Simulation summary

Al3BC (Pnma), (100) surface by r2SCAN (remark: may be polar) -> surface energy 1.89 J/m²
CuAl<sub>3</sub>O<sub>6</sub> (Pna2<sub>1</sub>) by r2SCAN -> volume 9.2 Å³ per atom